DFT results

ordered Na₂Se₂.₅S₀.₅ (Cm, No. 8)
functional: PET-OMat-S+D3(BJ) (machine-learned potential)
E_f: -0.69 eV per atom